First-principles data

| crystal | space group | case | functional | N(E) within ~0.2 eV of EF [states/eV per atom] |
|---|---|---|---|---|
| orthorhombic Ti5VRh6 | Immm | (001) face, 18.1 Å thick film | HSE06 | 0.465 |
| hexagonal LaRhSn | P-62m | (10-10) face, 19.3 Å thick film | r²SCAN | 0.672 |